{"compound": "LiP3", "space_group": "Pmn21, no. 31", "method": "r²SCAN+rVV10", "mean atomic volume [Å³/atom]": 19.3}
{"compound": "CaY7Ge8Te24", "space_group": "R3, no. 146", "method": "r²SCAN+rVV10", "mean atomic volume [Å³/atom]": 33.3}
{"compound": "Ta2InC", "space_group": "R-3m, no. 166", "method": "DFT-r2SCAN", "mean atomic volume [Å³/atom]": 16.0}
{"compound": "zinc blende GeSi", "method": "r²SCAN+rVV10", "mean atomic volume [Å³/atom]": 21.2}
{"compound": "Sc3Ta2TlB8Bi", "space_group": "P3m1, no. 156", "method": "DFT-r2SCAN", "mean atomic volume [Å³/atom]": 12.7}
{"compound": "CuAl2VN4", "space_group": "I-42m, no. 121", "method": "DFT-r2SCAN", "mean atomic volume [Å³/atom]": 10.7}
{"compound": "Rb6SbTe5O11F7", "space_group": "P-1, no. 2", "method": "r²SCAN+rVV10", "mean atomic volume [Å³/atom]": 19.2}
{"compound": "TiGe2O6", "space_group": "C2", "method": "DFT-HSE06", "mean atomic volume [Å³/atom]": 15.8}